Simulation summary

Task: estimate the mTASK result for an atomically thin sheet of Sn3NbS8 (P2/m, No. 10) (2 layers) (remark: doubtful: the cells may differ in a second way, such as a distortion that only some of them made, so their differences needn't come from the stated change).
Answer: mean density of states in a window of roughly ±0.2 eV centred on EF 0.163 states/eV per atom